Simulation summary

Zn2Ga2S2Se3 (P-3m1, #164) by HSE06+D3(BJ) => CBM effective mass 0.33 m_0
B2 WMo (Pm-3m), +1% biaxial strain in the (001) plane by SevenNet-0 (machine-learned potential) => strain energy Es 2.417 meV atom⁻¹, mean in-plane normal stress in the tension-positive convention 2.430 GPa